Computed values

With r2SCAN, we obtain for MgLa2IrRh2Ga4 (I212121) a mean interatomic distance between rhodium and its 5 nearest neighbouring atoms of 2.619 angstrom.
Calculations on the FeIr₅In₄(101) surface (P4/mmm, no. 123) (11.9 Å film) with HSE06 yield a net magnetic moment μ of 0.5 μB/atom.
With PBEsol, we obtain for a silicon dopant on a boron site (Si_B) (site 2 of 2) in beta-HgB₄O₇ (1 in 16) a ΔE_sub of 0.2 eV.
With r2SCAN, we obtain for the Zr₂Ta₃C₅(001) surface (I4/mmm, no. 139) (11.3 Å film) a surface energy σ of 1.6 J m⁻².
Calculations on a germanium dopant on a silicon site (Ge_Si) (next to 9 Ir and 1 Ni) in Ir₃NiSi₂ (Pmc2₁, no. 26) (1 in 8) with r2SCAN yield a N(E) within ~0.4 eV of E_F of 0.554 states/eV per atom.
Calculations on a slab model of the (010) surface of In₅P₂Sb₃ (about 9 Å thick (on the ordered crystal's own axes), with Ga for the outermost In) with PBEsol yield a mean nearest-neighbor separation of 2.705 angstrom, a thickness between the outermost atoms of 6.003 angstrom and a substituent–host NN distance in the slab of 2.466 angstrom.
With PBEsol+DMFT, we obtain for FeCu₄S₄ (I4̄2m, no. 121) a calculated E_gap of 0.0 eV.
With vdW-DF-C09, we obtain for Cl substituting for C in MgSc2CSb (P2/m) (1 in 6) a N(E) within ~0.4 eV of E_F of 0.620 states/eV per atom.